PbGaF7 [Imma] | r²SCAN | density ρ 4.80 g/cm³ | E_compound − E_competing phases 35 meV atom⁻¹ | cohesive energy (E_coh) 3.71 eV atom⁻¹
In3AlO6 [Cm] | r²SCAN | density ρ 6.05 g/cm³ | cohesive energy (E_coh) 4.87 eV atom⁻¹
FePd8 [I4/mmm] | r²SCAN | density ρ 11.40 g/cm³ | E_compound − E_competing phases -7 meV atom⁻¹ | cohesive energy (E_coh) 4.27 eV atom⁻¹ | Fermi-level density of states 0.76 per eV per atom
Cu14MgO16 [P1] | r2SCAN+U+rVV10 | density ρ 6.19 g/cm³ | E_compound − E_competing phases 55 meV atom⁻¹ | Fermi-level density of states 0.07 per eV per atom
Hg8Ir8O27 [P-4m2] | r²SCAN | density ρ 11.23 g/cm³ | E_compound − E_competing phases 12 meV atom⁻¹ | cohesive energy (E_coh) 3.90 eV atom⁻¹ | Fermi-level density of states 0.35 per eV per atom
CaYNi2Ga2 [P4mm] | r²SCAN | density ρ 5.55 g/cm³ | E_compound − E_competing phases 57 meV atom⁻¹ | cohesive energy (E_coh) 4.04 eV atom⁻¹ | Fermi-level density of states 0.85 per eV per atom
GdGa23B8N32 [P1] | r²SCAN | density ρ 5.61 g/cm³ | E_compound − E_competing phases 221 meV atom⁻¹ | cohesive energy (E_coh) 4.90 eV atom⁻¹
Tl3NbS4 [Fdd2] | r2SCAN+rVV10 | density ρ 6.03 g/cm³ | E_compound − E_competing phases 16 meV atom⁻¹ | cohesive energy (E_coh) 4.02 eV atom⁻¹
CaCuBi [P63/mmc] | r2SCAN+rVV10 | density ρ 7.10 g/cm³ | E_compound − E_competing phases 53 meV atom⁻¹ | cohesive energy (E_coh) 3.54 eV atom⁻¹ | Fermi-level density of states 0.03 per eV per atom
GdAg12Cd11Ga12AsTe35 [Cm] | r2SCAN+rVV10 | density ρ 5.88 g/cm³ | E_compound − E_competing phases 45 meV atom⁻¹ | cohesive energy (E_coh) 2.92 eV atom⁻¹
LiTlMg2Zn4S8 [Pmn2_1] | r2SCAN+rVV10 | density ρ 3.84 g/cm³ | E_compound − E_competing phases 23 meV atom⁻¹ | cohesive energy (E_coh) 3.51 eV atom⁻¹
Fe2CoPt [P4/mmm] | r²SCAN | density ρ 11.96 g/cm³ | E_compound − E_competing phases 62 meV atom⁻¹ | cohesive energy (E_coh) 5.15 eV atom⁻¹ | Fermi-level density of states 0.46 per eV per atom